DFT results

crystal, symmetry, theory, result
Y2ThPd intermetallic, Pnma, "r2SCAN, with independent particles", film's extinction coefficient k at 193 nm 1.72; film's refractive index n at 193 nm 1.07
scandium gallium oxide (Sc3GaO), Pm-3m, "r2SCAN, with independent particles", film's extinction coefficient k at 193 nm 2.12; film's refractive index n at 193 nm 0.94
Fe4Co5 intermetallic, I4/mmm, "r2SCAN, with independent particles", film's extinction coefficient k at 193 nm 1.45; film's refractive index n at 193 nm 1.07; thickness for an optical density of 3 at 193 nm 77 nm
aluminum (Al), -, "r2SCAN, with independent particles", film's extinction coefficient k at 193 nm 2.33; film's refractive index n at 193 nm 0.15; thickness for an optical density of 3 at 193 nm 52 nm
MnFe2Co intermetallic, F-43m, "r2SCAN, with independent particles", film's extinction coefficient k at 193 nm 1.75; film's refractive index n at 193 nm 0.87; thickness for an optical density of 3 at 193 nm 65 nm
Ti2CAs, P63/mmc, "r2SCAN, with independent particles", film's extinction coefficient k at 193 nm 2.18; film's refractive index n at 193 nm 1.65; thickness for an optical density of 3 at 193 nm 49 nm
SmMn6Ge6, P6/mmm, "r2SCAN, with independent particles", film's extinction coefficient k at 193 nm 2.54; film's refractive index n at 193 nm 1.67; thickness for an optical density of 3 at 193 nm 42 nm
iron cobalt germanide (Fe2Co2Ge), R-3m, "r2SCAN, with independent particles", film's extinction coefficient k at 193 nm 1.84; film's refractive index n at 193 nm 1.92
CuSe2, Pa-3, "r2SCAN, with independent particles", film's extinction coefficient k at 193 nm 2.15; film's refractive index n at 193 nm 2.43
Cu3NiO6, Cmmm, "r2SCAN, with independent particles", film's extinction coefficient k at 193 nm 0.82; film's refractive index n at 193 nm 1.25
Pb3GeS4, I4/mmm, "r2SCAN+rVV10 with the gap of HSE06, with independent particles", film's extinction coefficient k at 193 nm 1.85; film's refractive index n at 193 nm 0.86
Ag2Au3Zn3 intermetallic, Immm, "r2SCAN, with independent particles", film's extinction coefficient k at 193 nm 1.35; film's refractive index n at 193 nm 1.25
PTeSe3, R3m, "r2SCAN+rVV10, with independent particles", film's extinction coefficient k at 193 nm 1.13; film's refractive index n at 193 nm 0.78
potassium zinc arsenide (K4ZnAs2), R-3m, "r2SCAN with the gap of HSE06, with independent particles", film's extinction coefficient k at 193 nm 1.58; film's refractive index n at 193 nm 1.25
yttrium indium nitride (Y6In2N), Fm-3m, "r2SCAN, with independent particles", film's extinction coefficient k at 193 nm 1.92; film's refractive index n at 193 nm 1.01
BaCdBi2 intermetallic, I4/mmm, "r2SCAN+rVV10, with independent particles", film's extinction coefficient k at 193 nm 1.82; film's refractive index n at 193 nm 0.84
LiPu4Ir3 intermetallic, Im-3m, "r2SCAN, with independent particles", film's extinction coefficient k at 193 nm 2.20; film's refractive index n at 193 nm 1.40
BiSrBaSbO6, R3, "r2SCAN with the gap of HSE06, with independent particles", film's extinction coefficient k at 193 nm 0.85; film's refractive index n at 193 nm 2.01
La4PdCu3 intermetallic, Pmm2, "r2SCAN, with independent particles", film's extinction coefficient k at 193 nm 1.58; film's refractive index n at 193 nm 1.07
Ba3Si6O12N2, P-3, "r2SCAN with the gap of HSE06, with independent particles", film's extinction coefficient k at 193 nm 0.00; film's refractive index n at 193 nm 1.91
anti-ThCr2Si2-type BiLa2O2, -, "r2SCAN+rVV10, with independent particles", film's extinction coefficient k at 193 nm 1.34; film's refractive index n at 193 nm 1.82
Ho2Tm2Ir3 intermetallic, R-3m, "r2SCAN, with independent particles", film's extinction coefficient k at 193 nm 2.39; film's refractive index n at 193 nm 1.77; thickness for an optical density of 3 at 193 nm 45 nm
La8Ir4Pd intermetallic, I4/mcm, "r2SCAN, with independent particles", film's extinction coefficient k at 193 nm 1.90; film's refractive index n at 193 nm 0.96
La6FeTl2 intermetallic, C2/m, "r2SCAN+rVV10, with independent particles", film's extinction coefficient k at 193 nm 1.91; film's refractive index n at 193 nm 0.70; thickness for an optical density of 3 at 193 nm 61 nm